{"compound": "beta-Si3N4", "space_group": "P63/m", "system": "Ga substituting for Si, 1 in 12", "method": "PW91", "remark": "doubtful: the moment doesn't fit the electron count, so bands are partly filled on this k-mesh", "net spin magnetic moment per cell [Bohr magnetons]": 0.752, "largest on-site spin moment [Bohr magnetons]": 0.194}
{"compound": "trigonal ordered ZnS0.75Te0.25 (11-20)", "space_group": "P3m1", "system": "film thickness 9.8 Å", "method": "r2SCAN", "remark": "doubtful: it includes the strain energy of another functional's geometry", "γ_surf [J/m2]": 0.31}
{"compound": "tetragonal Cd2InVAs4", "space_group": "I-4", "system": "Mg-on-Cd substitution (site 2 of 2), 1 out of 8", "method": "PET-OMat-S (machine-learned potential)", "substitution energy [eV]": -0.69}
{"compound": "trigonal HfSeTe", "space_group": "P3m1", "method": "LDA", "remark": "doubtful: it includes the strain energy of another functional's geometry", "ΔEf [eV/atom]": -1.06}
{"compound": "B3 AlP", "system": "neutral native Al interstitial, 32-atom cell, P-rich growth conditions", "method": "PET-OMat-S (machine-learned potential)", "formation energy [eV]": 4.59}
{"compound": "tetragonal Pt2CuAl", "space_group": "P4/mmm", "method": "r2SCAN", "DOS within ~0.4 eV of EF [states/eV per atom]": 0.207}
{"compound": "rhombohedral Tl3NS3", "space_group": "R3m", "method": "PBE", "density ρ [g/cm³]": 6.633, "average nearest-neighbor distance [Å]": 2.311, "cell parameter a [Å]": 9.586, "cell parameter along the c axis [Å]": 6.827, "mean nearest-neighbour (NN) separation for sulfur [Å]": 1.751}
{"compound": "orthorhombic Ti2FeCo2Ga", "space_group": "Cmcm", "method": "SevenNet-0 (machine-learned potential)", "vt (polycrystal) [km s⁻¹]": 2.476, "θD^el [K]": 353.6}
{"compound": "In2SeS", "space_group": "P3m1", "system": "sheet, 1 layer", "method": "PBE+D3(BJ)", "remark": "doubtful", "electron affinity χ [eV]": 4.56}
{"compound": "Nb4TaC4N", "space_group": "Amm2", "method": "LDA", "computed electronic band gap [eV]": 0.00}
{"compound": "tetragonal LaSnPb2", "space_group": "P4/mmm", "method": "rSCAN", "ΔEf [eV/atom]": -0.54}
{"compound": "IrNiGeSi", "space_group": "Pmc21", "system": "(010) surface, 17.8 Å film", "method": "PBEsol", "remark": "doubtful", "DOS within ~0.2 eV of EF [states/eV per atom]": 0.315}